DFT results

compound & case & theory & remark & result \\
\hline
NH₂ adsorbed on the bare (110) facet of W & undissociated, 0.88 molecules/nm² & r2SCAN+rVV10 & at best metastable, as a reacted form is lower in r2SCAN+rVV10 & Q_Bader(adsorbate), net -0.53 e; work function shift upon adsorption -0.39 eV; size of the Hirshfeld-partitioned spin moment on the adsorbed species 0.00 Bohr magnetons \\
Ru–(cyclic CCH₂CH₂CHCHCH₂CH₂CH) fragment on the Ru(0001) surface & - & rev-vdW-DF2 & - & adsorbate net charge from Bader charge analysis -0.22 e; work function shift on adsorption at 1 adsorbate per 1.02 nm² -1.14 eV; harmonic ν_max of the adsorbate 3021 cm⁻¹ \\
Si₂Cl₆ on fluorinated α-Al₂O₃(0001) with 15.3 bridging F/nm² & undissociated, 0.73 molecules/nm² & r2SCAN+rVV10 & - & Q_Bader(adsorbate), net 0.03 e; adsorption-induced vacuum level shift 0.00 eV \\
GeCl4 adsorbed on bare Ir(111) & coverage 0.98 per nm², intact & r2SCAN+rVV10 & partly dissociated, with a bond stretched by over 18%; at best metastable, as a reacted form is lower in r2SCAN+rVV10 & Q_Bader(adsorbate), net -0.53 e; work function shift upon adsorption 0.11 eV \\
adsorbed MoCl₂ on Mo(110) with preadsorbed I at 6.2 atoms/nm² & lateral cell area: 1.12 nm² & rev-vdW-DF2 & - & adsorbate net charge from Bader charge analysis -0.40 e; adsorbate-induced work function change 0.72 eV; harmonic ν_max of the adsorbate 301 cm⁻¹ \\
CO on Si(100)-(2×1) bearing a NH₂–H pair on every dimer in the same-side (non-alternating) arrangement along the row & undissociated, 0.85 molecules/nm² & r2SCAN+rVV10 & at best metastable, as a reacted form is lower in r2SCAN+rVV10 & Q_Bader(adsorbate), net -0.01 e; adsorption-induced vacuum level shift 0.00 eV \\
1,2,4-triazole adsorbed on bare TiN(100) & undissociated, 0.86 molecules/nm² & r2SCAN+rVV10 & - & Q_Bader(adsorbate), net -0.03 e; work function shift upon adsorption -0.02 eV \\
HCOOH adsorbate on the (101) surface of α-cristobalite SiO₂ with a single silanol coverage of 4.9 per nm² & undissociated, 0.61 molecules/nm² & r2SCAN+rVV10 & - & Q_Bader(adsorbate), net 0.00 e; adsorption-induced vacuum level shift -0.17 eV \\
CH₂C(CH₂)N on Cu(111) & - & rev-vdW-DF2 & - & adsorbate net charge from Bader charge analysis -0.95 e; work function shift on adsorption at 1 adsorbate per 0.9 nm² -0.35 eV; harmonic ν_max of the adsorbate 3084 cm⁻¹ \\
Mo/N-terminated β-Mo₂N(001) with adsorbed NHN & - & rev-vdW-DF2 & - & adsorbate net charge from Bader charge analysis -1.17 e; work function shift on adsorption at 1 adsorbate per 1.08 nm² -0.06 eV; harmonic ν_max of the adsorbate 3308 cm⁻¹ \\
SiH₃SiHSiH₃ adsorbed on the (111) facet of CoSi₂ with Si as the terminating layer & - & rev-vdW-DF2 & a bond is so stretched that an adsorbate may be little more than its pieces; some starts fell apart, so it may be short-lived & adsorbate net charge from Bader charge analysis -0.16 e; work function shift on adsorption at 1 adsorbate per 1.12 nm² -0.30 eV; harmonic ν_max of the adsorbate 2160 cm⁻¹ \\
TaF5 adsorbed on bare Rh(111) & coverage 1.01 per nm², intact & r2SCAN+rVV10 & - & Q_Bader(adsorbate), net -0.33 e; work function shift upon adsorption 0.81 eV \\
SiH2(NHtBu)2 adsorbed on bare InP(110) & coverage 0.68 per nm², intact & r2SCAN+rVV10 & - & Q_Bader(adsorbate), net 0.04 e; adsorption-induced vacuum level shift -0.86 eV \\
pyridine adsorbed on bare C54-TiSi2(001) & undissociated, 0.64 molecules/nm² & r2SCAN+rVV10 & the thin slab distorts; the surface is metastable, as it has a lower form & Q_Bader(adsorbate), net -1.45 e; work function shift upon adsorption -0.29 eV \\
MoCl adsorbed on the O-precovered (12.1 nm⁻²), Si-terminated (112) surface of tetragonal MoSi₂ & lateral cell area: 1.24 nm² & rev-vdW-DF2 & the surface itself rearranges; the layer rearranges into a higher form than its reference, and a lower one may exist; an adsorbed atom has sunk below the surface; the layer has a lower arrangement that the search missed; may include a further rebuilding of the surface & adsorbate net charge from Bader charge analysis -0.20 e; adsorbate-induced work function change 0.17 eV; harmonic ν_max of the adsorbate 289 cm⁻¹ \\
AlEt3 adsorbed on bare Ge(100), with buckled dimers (p(2×2)) & undissociated, 0.78 molecules/nm² & r2SCAN+rVV10 & at best metastable, as a reacted form is lower in r2SCAN+rVV10 & Q_Bader(adsorbate), net 0.06 e; adsorption-induced vacuum level shift 0.00 eV \\
Mo(CO)6 adsorbed on bare monoclinic HfO2(-111) & coverage 0.76 per nm², intact & r2SCAN+rVV10 & - & Q_Bader(adsorbate), net -0.20 e; adsorption-induced vacuum level shift 0.55 eV \\
SiClF adsorbed on the (110) facet of Mo₅Si₃ with Si as the terminating layer & - & rev-vdW-DF2 & - & adsorbate net charge from Bader charge analysis -0.22 e; work function shift on adsorption at 1 adsorbate per 1.01 nm² 0.51 eV; harmonic ν_max of the adsorbate 804 cm⁻¹ \\
adsorbed SiBr on the silicon-terminated (210) surface of TiSi (indexed with b < c < a) & - & rev-vdW-DF2 & some starts fell apart, so it may be short-lived & adsorbate net charge from Bader charge analysis -0.42 e; work function shift on adsorption at 1 adsorbate per 0.97 nm² 0.11 eV; harmonic ν_max of the adsorbate 281 cm⁻¹ \\
atomic H adsorbed on hydroxylated wurtzite ZnO(10-10), with 3.0 terminal OH, 3.0 bridging OH and 3.0 H2O per nm² & coverage 0.75 per nm² & r2SCAN+rVV10 & a self-trapped state could be lower; the gap nearly closes, so it's sensitive to the cell and method & Q_Bader(adsorbate), net 0.61 e; adsorption-induced vacuum level shift -1.03 eV; size of the Hirshfeld-partitioned spin moment on the adsorbed species 0.00 Bohr magnetons \\
Ta(CH3CH(CH2)CH3)Cl4 adsorbed on Al-terminated Al3Ta(110) & - & rev-vdW-DF2 & - & adsorbate net charge from Bader charge analysis -1.77 e; work function shift on adsorption at 1 adsorbate per 1.4 nm² 0.50 eV; harmonic ν_max of the adsorbate 3013 cm⁻¹ \\
Ti(CH3NCH2)(N(CH3)2) adsorbed on Al-terminated γ-TiAl(110) & - & rev-vdW-DF2 & - & adsorbate net charge from Bader charge analysis -1.08 e; work function shift on adsorption at 1 adsorbate per 1.37 nm² -0.79 eV; harmonic ν_max of the adsorbate 2985 cm⁻¹ \\